Calculated properties

YAlGe in I4/mmm by GGA-PBEsol -> N(E) within ~0.4 eV of EF 0.418 states/eV per atom
Ni3AgAl4 in P4/mmm, neutral Al on the Ag site (Al_Ag), 32-atom cell by r²SCAN -> N(E) within ~0.4 eV of EF 0.309 states/eV per atom
Mg2ZrPt3 in P4/mmm by MS-B86bl -> N(E) within ~0.4 eV of EF 0.476 states/eV per atom
BaPd4SnP2 in P4/mmm, neutral Pd on the Sn site (Pd_Sn), 32-atom cell by optB88-vdW -> N(E) within ~0.4 eV of EF 0.607 states/eV per atom
Y2RhSi3 in P6_3/mmc by r²SCAN -> N(E) within ~0.4 eV of EF 0.293 states/eV per atom
Y8Si5As in I-4, neutral Y monovacancy (V_Y) (site 2 of 2), 28-atom cell by HSE -> N(E) within ~0.4 eV of EF 0.264 states/eV per atom
Ag2Au2Sn in Cm by WC -> N(E) within ~0.4 eV of EF 0.279 states/eV per atom
Fe3Co5 in I4/mmm by optB86b-vdW+SOC -> N(E) within ~0.4 eV of EF 1.369 states/eV per atom, largest local spin magnetic moment μ_spin 2.445 μ_B, largest orbital moment magnitude on any atom 0.077 μ_B
MnAl6 in Cmcm by DFT-LDA -> N(E) within ~0.4 eV of EF 0.327 states/eV per atom
LaAg2CdIn in P4/mmm by revTPSS -> N(E) within ~0.4 eV of EF 0.706 states/eV per atom
Ti2Si3 in Fmmm, As-on-Si substitution (As_Si) (site 1 of 2), 1 in 18 by HISS -> N(E) within ~0.4 eV of EF 0.265 states/eV per atom
Au4In7Bi in P-43m, Zn-on-In substitution (Zn_In) (site 1 of 3), 1 in 14 by r2SCAN+SOC -> N(E) within ~0.4 eV of EF 0.328 states/eV per atom
La3Cu4P4O2 in I4/mmm, neutral P on the Cu site (P_Cu), 26-atom cell by r²SCAN -> N(E) within ~0.4 eV of EF 0.186 states/eV per atom
ZrTaCo3Ni in R3m by PBEsol+SOC (remark: doubtful: the average over energy may be far from the value at the Fermi level itself, and can even change the other way) -> N(E) within ~0.4 eV of EF 1.297 states/eV per atom
Ti10PdPt in C2/m by r2SCAN-L -> N(E) within ~0.4 eV of EF 1.368 states/eV per atom
FeCo6Ge in P-6m2, neutral Fe on the Co site (Fe_Co) (site 1 of 2), 24-atom cell by r2SCAN+rVV10 (remark: doubtful: the cells may differ in a second way, such as a distortion that only some of them made, so their differences needn't come from the stated change) -> N(E) within ~0.4 eV of EF 0.843 states/eV per atom, spin polarization around the Fermi energy -63.06 %
antiperovskite Cr3GaN by r²SCAN -> N(E) within ~0.4 eV of EF 0.915 states/eV per atom
WSe6ICl6 in P-1, neutral Cl on the Se site (Cl_Se) (site 3 of 3), 28-atom cell by r²SCAN -> N(E) within ~0.4 eV of EF 0.542 states/eV per atom
2H-TaSe2 in P6_3/mmc, Cu-on-Ta substitution (Cu_Ta), 1 in 8 by r2SCAN+D3(BJ) -> N(E) within ~0.4 eV of EF 0.467 states/eV per atom
Sb4SeTe5 in Imm2, neutral Se-on-Te antisite (site 4 of 5), 30-atom cell by r²SCAN (remark: doubtful: the cells may differ in a second way, such as a distortion that only some of them made, so their differences needn't come from the stated change) -> N(E) within ~0.4 eV of EF 0.502 states/eV per atom
Hf5Ti3C8 in P1 by r²SCAN -> N(E) within ~0.4 eV of EF 0.138 states/eV per atom
Mg7Ga4 in P-6m2, Si-on-Ga substitution (Si_Ga) (11-fold site), 1 in 12 by HSE -> N(E) within ~0.4 eV of EF 0.258 states/eV per atom
Zr3Ti2Sb3 in P6_3/mcm by HSE -> N(E) within ~0.4 eV of EF 0.668 states/eV per atom
Sc2ZrN2 in R-3m, Hf substituting for Sc, 1 in 14 by HSE -> N(E) within ~0.4 eV of EF 0.406 states/eV per atom
Rh3Ni in I4/mmm, neutral Rh on the Ni site (Rh_Ni), 32-atom cell by r²SCAN -> N(E) within ~0.4 eV of EF 1.227 states/eV per atom, spin polarization around the Fermi energy -11.01 %, total magnetization of the cell 12.49 μ_B, largest local spin magnetic moment μ_spin 0.939 μ_B
Zr2FeSi2 in C2/m by HSE -> N(E) within ~0.4 eV of EF 0.350 states/eV per atom
Ba2SrPt7B2 in C2/m, neutral B vacancy, 36-atom cell by r2SCAN+rVV10 -> N(E) within ~0.4 eV of EF 0.293 states/eV per atom
La3TiAlS7 in P6_3 by r²SCAN (remark: doubtful: the cell's symmetry or starting geometry may have kept it from a lower structure) -> N(E) within ~0.4 eV of EF 0.206 states/eV per atom, spin polarization around the Fermi energy 93.15 %
MgMoPd6 in P4/mmm, neutral Pd monovacancy (V_Pd) (next to 2 Mg, 2 Mo and 8 Pd), 32-atom cell by r2SCAN+SOC -> N(E) within ~0.4 eV of EF 0.568 states/eV per atom
Zr3AlS in Cmcm, Pb-on-Zr substitution (Pb_Zr) (15-fold site), 1 in 18 by HSE12s+SOC -> N(E) within ~0.4 eV of EF 0.455 states/eV per atom
SrNi4SbAs2 in P4/mmm, neutral As on the Ni site (As_Ni), 32-atom cell by SOGGA -> N(E) within ~0.4 eV of EF 0.610 states/eV per atom
NiNb2S6 in C2/m, neutral Nb interstitial, 27-atom cell by HSE -> N(E) within ~0.4 eV of EF 0.193 states/eV per atom